* RbLa2Ti2NbO10 (space group No. 99): r²SCAN K0 96 GPa
* Y2PtGe (space group No. 11): r²SCAN K0 95 GPa
* Ca3Zn2Ge3 (space group Cmcm): r²SCAN K0 58 GPa
* LiSrSb2 (space group No. 62): r2SCAN+rVV10 K0 34 GPa
* ordered Mg0.5Hg0.5Te (space group No. 160): r²SCAN K0 39 GPa
* ordered Mg0.75Zn0.25Se (space group No. 31): r²SCAN K0 53 GPa
* Gd3Ni6Si2 (space group No. 229): r²SCAN K0 122 GPa
* LiMg3Cu8 (space group No. 160): r²SCAN K0 99 GPa